Calculated properties

| crystal | system | functional | remark | result |
|---|---|---|---|---|
| WSe2, 6 layers, stacking sequence AbA/BcB/CaC/AbA/CaC/BcB | site order: bottom to top, uppercase = anion | DFT (LDA) | not checked against measurements | ⟨φ⟩_2 − ⟨φ⟩_1 (layer averages of the electrostatic potential at the atoms, numbered from the lowest layer) -52.5 mV; ⟨φ⟩_3 − ⟨φ⟩_2 (layer averages of the electrostatic potential at the atoms, numbered from the lowest layer) -65.9 mV; ⟨φ⟩_4 − ⟨φ⟩_3 (layer averages of the electrostatic potential at the atoms, numbered from the lowest layer) -62.5 mV; ⟨φ⟩_5 − ⟨φ⟩_4 (layer averages of the electrostatic potential at the atoms, numbered from the lowest layer) 63.0 mV; ⟨φ⟩_6 − ⟨φ⟩_5 (layer averages of the electrostatic potential at the atoms, numbered from the lowest layer) 52.4 mV |
| 4-layer GaS stack with AbbA BaaB AbbA BaaB stacking | site order: bottom to top, uppercase = anion | DFT (LDA) | not checked against measurements | ⟨φ⟩_2 − ⟨φ⟩_1 (layer averages of the electrostatic potential at the atoms, numbered from the lowest layer) 6.2 mV; ⟨φ⟩_3 − ⟨φ⟩_2 (layer averages of the electrostatic potential at the atoms, numbered from the lowest layer) 0.0 mV; ⟨φ⟩_4 − ⟨φ⟩_3 (layer averages of the electrostatic potential at the atoms, numbered from the lowest layer) -6.2 mV |